Computed values

orthorhombic MnFe₂Co₈Ni (space group Cmm2), biaxially strained by -1.2% in the (001) plane by SevenNet-l3i5 (machine-learned potential) → volume 11.2 Å³ per atom
monoclinic Ge₄SSe₃ (space group Cc) by r2SCAN+rVV10 → volume 22.9 Å³ per atom
orthorhombic Ga₃AlAs₄ (space group Pmm2), biaxially strained by -1% in the (100) plane by PET-OMAD-S (machine-learned potential) → volume 22.5 Å³ per atom
cubic Lu₄PdCd (space group F4̄3m) by SevenNet-0 (machine-learned potential) → volume 25.2 Å³ per atom